[binary-encounter-Bethe (BEB) theory on G0W0 levels//ωB97X-D3(BJ)] gaseous IrCl2Br, name: bromodichloroiridium (remark: not checked against measurements): electron-impact TICS at 70 eV = 17.2 Å², electron-impact TICS at 100 eV = 16.4 Å², electron-impact TICS at 200 eV = 12.8 Å², electron-impact TICS at 500 eV = 7.37 Å², electron-impact TICS at 1000 eV = 4.43 Å²
[HSE06] wurtzite GaN (space group P63mc), Mn on Ga's site next to interstitial N, charge -1, spin 2, about Cs symmetry, nucleus: Ga with 5 N at 1.93 to 2.03 Å, 3.16 Å from the atom with the most spin (remark: the isotropic part lacks core polarization): smallest-magnitude principal value of the ⁶⁹Ga hyperfine tensor = 19.4 MHz, ⁶⁹Ga principal hyperfine coupling constant (second largest in magnitude) = 20.5 MHz, largest-magnitude principal value of the ⁶⁹Ga hyperfine tensor = 23.9 MHz